* GeSi₅ in I-4m2, at 1 gigapascals: DFT-PBEsol length of lattice vector a 3.855 Å, c-axis lattice parameter 16.33 Å, density 2.915 g/cm³, mean distance to the closest neighbouring atom 2.354 Å, shortest Ge nearest-neighbour distance 2.380 Å, largest Ge–ligand distance in the first coordination shell 2.380 Å
* Fe₃CoB₄ in Imm2: DFT-PBEsol length of lattice vector a 2.893 Å, cell length b 2.915 Å, c-axis lattice parameter 14.71 Å, density 7.222 g/cm³, mean distance to the closest neighbouring atom 1.949 Å
* 2H delafossite CuInO₂: DFT-PBE length of lattice vector a 3.360 Å, c-axis lattice parameter 11.64 Å, density 6.138 g/cm³, mean distance to the closest neighbouring atom 1.938 Å, shortest Cu nearest-neighbour distance 1.846 Å, largest Cu–ligand distance in the first coordination shell 1.846 Å
* MgCdZnO₃ in Cm, at 8 gigapascals: DFT-PBEsol length of lattice vector a 10.91 Å, cell length b 3.258 Å, c-axis lattice parameter 4.618 Å, density 5.577 g/cm³, mean distance to the closest neighbouring atom 1.967 Å
* anti-CdI2-type Ti2O in P-3m1, at 6 GPa: DFT-PBEsol length of lattice vector a 2.923 Å, c-axis lattice parameter 4.689 Å, density 5.345 g/cm³, mean distance to the closest neighbouring atom 2.095 Å, shortest O nearest-neighbour distance 2.095 Å, largest O–ligand distance in the first coordination shell 2.095 Å [measured: Ti2O (anti-CdI2 type, P-3m1) at ambient pressure: a = 2.959 Å (298 K); Ti2O (hexagonal, P-3m1) at ambient pressure: density = 5 g/cm³ (X-ray density)]
* Pb₂Bi₂Se₅ in P-3m1, +2% isotropic strain within the (0001) plane: rev-vdW-DF2 length of lattice vector a 4.332 Å, c-axis lattice parameter 16.38 Å, density 7.655 g/cm³, mean distance to the closest neighbouring atom 2.998 Å, shortest Pb nearest-neighbour distance 3.074 Å, largest Pb–ligand distance in the first coordination shell 3.085 Å [measured: unstrained Pb2Bi2Se5 (Pb2Bi2Se5 type, P-3m1): a = 4.22, c = 16.42 Å]
* HfTaS₃Se in P3m1, uniaxial strain ∥ [1-100]: -1.5%: PBE+D3(BJ) length of lattice vector a 3.458 Å, c-axis lattice parameter 11.72 Å, density 7.247 g/cm³, mean distance to the closest neighbouring atom 2.514 Å, shortest Hf nearest-neighbour distance 2.508 Å, largest Hf–ligand distance in the first coordination shell 2.521 Å
* In₂AlAs₂Sb in Imm2, uniaxial strain ∥ [001]: -3%: DFT-PBEsol length of lattice vector a 4.352 Å, cell length b 4.380 Å, c-axis lattice parameter 17.74 Å, density 5.188 g/cm³, mean distance to the closest neighbouring atom 2.594 Å, shortest Sb nearest-neighbour distance 2.643 Å
* Sn2Si3 in Cm, -1% biaxial strain in the (001) plane: DFT-r2SCAN length of lattice vector a 13.58 Å, cell length b 4.101 Å, c-axis lattice parameter 10.24 Å, density 4.262 g/cm³, mean distance to the closest neighbouring atom 2.471 Å, shortest Si nearest-neighbour distance 2.358 Å
* TaSbO₅ in I4mm, at 20 gigapascals: DFT-PBEsol length of lattice vector a 5.254 Å, c-axis lattice parameter 7.881 Å, density 5.842 g/cm³, mean distance to the closest neighbouring atom 1.823 Å, volume change -15.61 %
* SnGeSi₈ in R3m: DFT-PBE length of lattice vector a 3.964 Å, c-axis lattice parameter 48.68 Å, density 3.128 g/cm³, mean distance to the closest neighbouring atom 2.393 Å, shortest Sn nearest-neighbour distance 2.515 Å, largest Sn–ligand distance in the first coordination shell 2.615 Å
* NiCuZn₂ in Pmmm, -2.4% isotropic strain within the (010) plane: DFT-PBE length of lattice vector a 2.633 Å, cell length b 3.566 Å, c-axis lattice parameter 5.303 Å, density 8.437 g/cm³, mean distance to the closest neighbouring atom 2.573 Å, shortest Cu nearest-neighbour distance 2.602 Å
* PdNiSi2 in Pmn21, -2.4% uniaxial strain along [010]: DFT-PBEsol length of lattice vector a 3.444 Å, cell length b 5.241 Å, c-axis lattice parameter 5.826 Å, density 6.988 g/cm³, mean distance to the closest neighbouring atom 2.330 Å, shortest Si nearest-neighbour distance 2.322 Å
* rocksalt CdTe in Fm-3m: DFT-r2SCAN length of lattice vector a 6.085 Å, density 7.077 g/cm³, mean distance to the closest neighbouring atom 3.042 Å, shortest Cd nearest-neighbour distance 3.042 Å, largest Cd–ligand distance in the first coordination shell 3.042 Å [measured: CdTe (F-43m): density = 5.86 g/cm³ (300 K)]
* CdZn2O3 in I-4m2, -0.75% biaxial strain in the (001) plane: DFT-PBEsol length of lattice vector a 3.291 Å, c-axis lattice parameter 14.54 Å, density 6.140 g/cm³, mean distance to the closest neighbouring atom 2.012 Å, shortest O nearest-neighbour distance 1.977 Å, largest O–ligand distance in the first coordination shell 2.186 Å
* SrAl₂ZrO₆ in P4/mmm, at 3 gigapascals: DFT-PBEsol length of lattice vector a 3.662 Å, c-axis lattice parameter 7.341 Å, density 5.544 g/cm³, mean distance to the closest neighbouring atom 1.970 Å, shortest Al nearest-neighbour distance 1.816 Å, largest Al–ligand distance in the first coordination shell 1.855 Å